Computed values

According to r2SCAN+rVV10, C2H6CsF2Ga (C2/c) has a C 2p orbital occupancy per atom of 3.7, an occupied C 2p band centre relative to the VBM of -2.88 eV, a H 1s orbital occupancy per atom of 0.8, an occupied H 1s band centre relative to the VBM of -5.34 eV, a F 2p orbital occupancy per atom of 5.7 and an occupied F 2p band centre relative to the VBM of -2.63 eV.